First-principles data

## NiCu2Zn3 [P4/mmm]
optB88-vdW results
E_f: -0.13 eV atom⁻¹

## orthorhombic Ca₂MgTe₃ [No. 63]
LDA results
remark: doubtful: it includes the strain energy of another functional's geometry
excess enthalpy over a mechanical mixture of P63mc MgTe and P63mc CaTe: 28.98 meV/atom

## SrBaNI [P63mc]
PET-OMAD-S (machine-learned potential) results
bulk modulus B: 39 GPa

## orthorhombic ordered Rb₀.₅Li₀.₅Br [No. 71]
vdW-DF2 results
remark: without LO-TO splitting
ω_max(Γ): 355 cm-1

## monoclinic SnBr₂ (tin dibromide) [No. 12], at 4 GPa
TASK results
theoretical Eg: 2.28 eV
experimental value: SnBr2 (Pnma) at ambient pressure: band gap 3.4 eV

## tetragonal MnFeAl₂ [No. 123], +1% biaxial strain in the (100) plane
r2SCAN results
atomic volume: 13.7 A^3/atom

## tetragonal HfAuAg [No. 107]
r2SCAN results
atomic volume: 18.3 A^3/atom

## triclinic AlBr₂I [No. 2], at 6 GPa
rVV10 results
remark: without LO-TO splitting
ω_max(Γ): 425 cm-1

## zinc aluminate spinel, -1% biaxial strain in the (001) plane
PET-MAD-S 1.6 (machine-learned potential) results
κl,avg (300 K): 27.75 W m-1 K-1
lattice thermal conductivity perpendicular to the c axis at 300 K: 28.45 W m-1 K-1
κL,c(300 K): 26.35 W m-1 K-1
average κL at 300 K (isotopically pure): 28.62 W m-1 K-1
experimental value: unstrained ZnAl2O4 (Fd-3m): thermal conductivity 27.3 W/(m K) (ceramic, 97.0% dense, xenon flash)

## tetragonal Na₂ZnSiTe₄ [No. 82]
HSE06 results
electron effective mass: 1.33 mₑ

## monoclinic ordered Cd₀.₇₅Hg₀.₂₅F₂ [No. 6]
PBEsol+D3(BJ) results
excess enthalpy over a mechanical mixture of Pnma HgF₂ and Pnma CdF₂: 0.907 meV/atom

## VF3 [Pm-3m]
PBEsol results
density of states N(E) averaged over approximately EF ± 0.4 eV: 0.590 states/eV per atom
near-EF spin polarization: 99.98 %
maximum local spin moment: 1.609 Bohr magnetons

## monoclinic ordered ZrPtSTe₁.₅Se₁.₅ [No. 8]
r²SCAN+D3(BJ) results
atomic volume: 23.9 A^3/atom

## Ca2PCl [R-3m]
LDA results
Debye characteristic temperature from elastic data: 374.3 K

## orthorhombic BaCaCdSb₂ [No. 36]
r2SCAN results
theoretical Eg^dir: 0.888 eV

## Pb4SeS2Te [C2/m]
r²SCAN+rVV10+SOC results
atomic volume: 28.5 A^3/atom